vanadium on Mo's site in free-standing monolayer MoSi2N4
functional: r2SCAN+rVV10
remark: not checked against measurements
E_f (q = 0) relative to bcc V and bcc Mo: -0.08 eV

Pb_W in free-standing monolayer 2H-WSe2
functional: DFT-HSE06
remark: a lower bound, as the guest's own compounds aren't counted; not checked against measurements
formation energy in charge state 0, W-rich conditions, with Pb in equilibrium with fcc Pb: 5.75 eV
formation energy in charge state 0, Se-rich conditions, with Pb in equilibrium with fcc Pb: 3.80 eV

freestanding monolayer h-BN with Ag substituted at the N site
functional: r2SCAN+rVV10
remark: a lower bound, as the guest's own compounds aren't counted; not checked against measurements
formation energy in charge state 0, B-rich conditions, with Ag in equilibrium with fcc Ag: 6.26 eV
formation energy in charge state 0, N-rich conditions, with Ag in equilibrium with fcc Ag: 8.95 eV

S on Se's site in free-standing monolayer GeSe (puckered)
functional: rev-vdW-DF2
remark: a lower bound, as the guest's own compounds aren't counted; not checked against measurements
neutral-state formation energy at Ge-rich chemical potentials, with alpha-phase sulfur as the S source: -0.44 eV
neutral-state formation energy at Se-rich chemical potentials, with alpha-phase sulfur as the S source: -0.15 eV

Te on S's site beside a vacancy of S across the layer in free-standing monolayer 2H-MoS2
functional: r2SCAN+rVV10
remark: a lower bound, as the guest's own compounds aren't counted; not checked against measurements
formation energy of the neutral defect (Mo-rich, Te from solid Te): 1.48 eV
formation energy of the neutral defect (S-rich, Te from solid Te): 4.26 eV

Ti-for-Mo substitution in a suspended 2H Janus MoSSe monolayer
functional: DFT-HSE06
remark: not checked against measurements
formation energy of the neutral defect relative to bulk hcp Ti and bulk bcc Mo: -0.22 eV

vanadium on Ti's site in free-standing monolayer TiS3
functional: rev-vdW-DF2
remark: a lower bound, as the guest's own compounds aren't counted; not checked against measurements
formation energy of the neutral defect under Ti-rich conditions, with μ_V referenced to bcc V: 1.48 eV
formation energy of the neutral defect under S-rich conditions, with μ_V referenced to bcc V: -2.68 eV

Sn adsorbed on free-standing single-layer InSe
functional: DFT-HSE06
remark: not checked against measurements
E_f (q = 0) vs. α-Sn: 2.21 eV

As on Se's site in free-standing monolayer 1T-HfSe2
functional: DFT-HSE06
remark: depends on the cell's size; not checked against measurements
E_f^0 referenced to solid arsenic and solid selenium: 2.62 eV